DFT results

Within DFT (r2SCAN), an O atom (bonded to 2 In and 1 Ga; 3.80 Å from the defect) at an O vacancy (charge +2; the missing O was bonded to 1 In, 1 Ga and 2 Zn; nearest metals Zn at 2.1 Å, Zn at 2.2 Å, In at 2.4 Å, Ga at 2.5 Å and In at 3.0 Å) in amorphous oxide with a metal composition of In:Ga:Zn = 2:1:3 (remark: not checked against measurements; a learned potential made the glass; without the cell's charged background, about 0.2 eV higher per unit of positive charge; with the core hole its sign may differ) is found to have an initial-state O 1s core-level binding energy shift relative to the O average in the defect-free film of -0.27 eV and an initial-state O 1s core-level binding energy shift relative to the same atom in the defect-free structure of 0.01 eV.
Within DFT (r2SCAN), an O atom (bonded to 3 Ga; to 2 Ga without the defect; 3.89 Å from the defect) at an O vacancy holding one H (charge -1; as H on metal; the missing O was bonded to 1 In, 1 Ga and 1 Zn; nearest metals Ga at 1.8 Å, Zn at 2.1 Å, In at 2.3 Å, Zn at 2.9 Å and Zn at 3.2 Å) in low-density non-crystalline InGaZnO₄ (mass density 5.24 g/cm³) (remark: not checked against measurements; a learned potential made the glass; it may ionize in a larger cell; metals trap two of the electrons, and in HSE06 such forms are almost never as stable as charge +1; without the cell's charged background, about 0.2 eV higher per unit of positive charge; with the core hole its sign may differ) is found to have an initial-state O 1s core-level binding energy shift relative to the O average in the defect-free film of -0.54 eV and an initial-state O 1s core-level binding energy shift relative to the same atom in the defect-free structure of 0.18 eV.
Within DFT (r2SCAN), an O atom (bonded to 1 Ga and 2 Zn; 3.28 Å from the defect) at an O vacancy holding one H (charge +1; as H on metal; the missing O was bonded to 2 In and 1 Zn; nearest metals In at 2.0 Å, Zn at 2.1 Å, In at 2.1 Å, Ga at 3.5 Å and In at 3.5 Å) in amorphous In-Ga-Zn oxide (In:Ga:Zn = 4:2:3) (remark: not checked against measurements; a learned potential made the glass; without the cell's charged background, about 0.2 eV higher per unit of positive charge; with the core hole its sign may differ) is found to have an initial-state O 1s core-level binding energy shift relative to the O average in the defect-free film of -0.06 eV and an initial-state O 1s core-level binding energy shift relative to the same atom in the defect-free structure of 0.35 eV.
Within DFT (r2SCAN), an O atom (bonded to 3 Ga and 1 Zn; to 2 Ga and 1 Zn without the defect; 2.76 Å from the defect) at interstitial H (charge -1; as H on metal; nearest metals Zn at 1.7 Å, Zn at 1.7 Å, Zn at 2.4 Å, Zn at 3.1 Å and In at 3.1 Å) in amorphous oxide with a metal composition of In:Ga:Zn = 1:3:2 (remark: not checked against measurements; a learned potential made the glass; usually not the lowest form at this charge; without the cell's charged background, about 0.2 eV higher per unit of positive charge; with the core hole its sign may differ) is found to have an initial-state O 1s core-level binding energy shift relative to the O average in the defect-free film of -0.20 eV and an initial-state O 1s core-level binding energy shift relative to the same atom in the defect-free structure of 0.07 eV.